First-principles data

DFT-r2SCAN run on trigonal ordered Sn0.25Si0.25Ge0.5 (P3m1), P3m1 order with 75% unlike pairs (remark: doubtful: it includes the strain energy of another functional's geometry) finished: relative energy E_rel (reference: P31m ordering) = 15.43 meV atom⁻¹
DFT-HSE06 run on trigonal In2Ga2S2TeSe (P3m1) (remark: doubtful: it includes the strain energy of another functional's geometry) finished: relative energy E_rel (reference: P31m ordering) = 8.325 meV atom⁻¹